According to r²SCAN+rVV10, SnSSe (space group P3m1) has an atomic volume of 24.8 A^3/atom.